Calculated properties

Calculations on the tetragonal W$_{5}$Si$_{3}$(110)/cubic AlP(110) contact with r2SCAN+rVV10 with HSE06 band edges (remark: this method failed a lab check: a barrier's change between two metals on one substrate) yield an n-SBH of 0.886 eV and a p-SBH of 1.38 eV.
Calculations on orthorhombic TlI(001) on orthorhombic Sc$_{2}$Se$_{3}$(001) with r2SCAN+rVV10 with HSE06 band edges yield a valence band step from the substrate to the film of -0.590 eV and a conduction band step from the substrate to the film of 0.411 eV.
Calculations on the rhombohedral oxyfluoride-structured YOF(0001)–K(110) interface with r2SCAN+rVV10 with HSE06 band edges yield an n-SBH of 1.01 eV.
Calculations on tetragonal LaOF(100) on cubic BP(110) with r2SCAN+rVV10 with HSE06 band edges yield a valence band step from the substrate to the film of -0.248 eV and a conduction band step from the substrate to the film of 4.20 eV.